HfSnSe2Te2, freestanding sheet, uniaxially strained in-plane by +2%, normal to a shortest lattice vector
functional: PET-OMat-S (machine-learned potential)
strain energy: 1.097 meV per atom
uniaxial stress (tension positive): 0.282 N/m

Hf2VCN2 (Imm2), ε_biax = -3% in the (010) plane
functional: PET-OMAD-S (machine-learned potential)
remark: not the ground state
strain energy: 39.91 meV per atom
mean biaxial stress (tension positive): -21.53 GPa

LaY2ScO6 (R3), +2% uniaxial strain along [11-20], other dimensions held
functional: PBE
strain energy: 4.299 meV per atom
uniaxial stress (+ tensile, − compressive): 4.893 GPa

Ti5Al2C3 (R-3m), -3% biaxial strain in the (0001) plane
functional: MACE-MPA-0 (machine-learned potential)
strain energy: 30.12 meV per atom
mean biaxial stress (tension positive): -12.87 GPa

NaCO2 (P21/c), uniaxial [010] strain of +0.5%
functional: PET-OMAD-S (machine-learned potential)
strain energy: 0.065 meV per atom
uniaxial stress (+ tensile, − compressive): 0.380 GPa

Co2CS (Pmn21), ε_biax = -1% in the (010) plane
functional: SevenNet-l3i5 (machine-learned potential)
remark: doubtful: it relaxed to a cell whose proportions differ from the given one's by over 8%
strain energy: 1.372 meV per atom
mean biaxial stress (tension positive): -2.001 GPa

KNbSe2 (P63/mmc), -2% biaxial strain in the (0001) plane
functional: PET-OMAD-S (machine-learned potential)
strain energy: 8.186 meV per atom
mean biaxial stress (tension positive): -2.988 GPa

CdMg3O4 (P3m1), +1.8% shear strain between [0001] and [11-20]
functional: MACE-MPA-0 (machine-learned potential)
strain energy: 0.430 meV per atom
tangential stress: 0.577 GPa